At the HSE06 level, Lu on W's site in free-standing monolayer 2H-WSe2 (remark: a further charge may be stable) shows a thermodynamically stable charge state with the Fermi level at mid-gap of -1 e, an upper end of the range of stable charges of 0.00 e and a minimum stable charge state of -2 e.
At the dielectric-dependent range-separated hybrid r2SCAN level, a single F adatom on a free-standing MoS2 (2H) monolayer at 2% biaxial compression shows a thermodynamically stable charge state with the Fermi level at mid-gap of 0.00 e, an upper end of the range of stable charges of 1 e and a minimum stable charge state of -1 e.
According to r2SCAN+rVV10, Cr-for-Mo substitution in a suspended 2H Janus MoSSe monolayer has a thermodynamically stable charge state with the Fermi level at mid-gap of 0.00 e.
At the rev-vdW-DF2 level, F on Sb's site in free-standing monolayer antimonene (buckled honeycomb) shows a thermodynamically stable charge state with the Fermi level at mid-gap of 0.00 e.
According to r2SCAN+rVV10, Ni_ad on free-standing monolayer PdS2 (pentagonal) has a thermodynamically stable charge state with the Fermi level at mid-gap of 0.00 e.